Calculated properties

Crystal	System	Functional	Remark	Result
manganese cluster containing 5 atoms, supported on copper(111)	lowest form found, unreacted with the surface	r²SCAN+rVV10	this method missed its lab check	island binding energy per atom with respect to well-separated adatoms (> 0 if bound) 0.21 eV; binding energy of one atom to the rest of the adsorbed cluster, relative to an isolated adatom (positive if bound) 0.42 eV; cluster binding energy per atom with respect to atoms in vacuum (> 0 if bound) 2.91 eV; binding energy relative to separate adsorbed clusters of 3 and 2 atoms (positive if bound) 0.67 eV
amorphous Si3N4 with 4.3 NH2 and 4.3 NH per nm²	tricarbonyl(cycloheptatriene)molybdenum adsorbed, 1.16 nm² cell	transition-state theory on r²SCAN+rVV10	not checked against measurements; one patch of a glass that a learned potential made; the slab has a lower form	k<sub>B</sub> T² d ln k<sub>des</sub>/dT for molecular desorption at 250 °C 0.81 eV; log10 of the frequency factor for molecular desorption in s⁻¹ at 250 °C 17.8; log10[k<sub>des</sub>,mol (s⁻¹)] at 150 °C 8.1; log10[k<sub>des</sub>,mol (s⁻¹)] at 250 °C 10.0; log10[k<sub>des</sub>,mol (s⁻¹)] at 350 °C 11.2; log10[k<sub>des</sub>,mol (s⁻¹)] at 450 °C 12.1
clean p(2×2) Si(100) with tilted (buckled) surface dimers and adsorbed CF<sub>2</sub>	coverage 0.85 per nm², intact	HSE06-D3//r²SCAN+rVV10	the same calculation in r2SCAN+rVV10 missed its lab check	adsorbate binding energy E<sub>b</sub> (more negative = stronger binding) -2.42 eV
unsupported 8-cation-layer (101) slab cleaved from ferroelectric o-ZrO<sub>2</sub> (Pca21)	polar axis c, with 3 HF taken up on each face per 37 Å² cell	r²SCAN+rVV10	not checked against measurements; it may have no barrier to the lower form; only metastable	interlayer spacing between cation layers 7 and 8 (numbered from the positively polarized surface) 1.814 Å